First-principles data

r2SCAN meta-GGA run on Ca2Ir3RhSb4 (P-4m2) finished: Vzz(Rh) = -1.16 ×10²¹ V/m²